At the LDA level, ordered PdPtSi0.5Ge1.5 [#6] shows a formation energy of -0.52 eV per atom.
According to GGA-PBE, Sb substituting for Sn in MgCu4Sn [F-43m] (1 in 4) has a lattice constant a of 7.098 Å, a mean distance from the doped site to its 16 nearest neighbours of 2.992 Å and a change in volume per atom of 0.445 %.